Simulation summary

N diffusion along the coincidence interface of Mo(110) with N-terminated wurtzite AlN(000-1), domain-matched at 6:5 surface unit cells, 19.5° twist, AlN carrying strains of 1.4% and -0.6%; r²SCAN (remark: this method missed its lab check; an idealized interface); relative stability of substitutional N (energy above the lowest-energy N state there): 0.21 eV; ΔE(N_i) relative to the most stable N state there: 0.00 eV
grain-boundary diffusion of N along the (10-13)[1-210] symmetric tilt boundary of hcp Ru; r²SCAN (remark: this method missed its lab check); relative stability of substitutional N (energy above the lowest-energy N state there): 1.45 eV; ΔE(N_i) relative to the most stable N state there: 0.00 eV
N diffusion along the Σ17 (410)[001] symmetric tilt grain boundary in fcc Cu; GGA-PBEsol (remark: the same calculation in r2SCAN missed its lab check); relative stability of substitutional N (energy above the lowest-energy N state there): 0.77 eV; ΔE(N_i) relative to the most stable N state there: 0.00 eV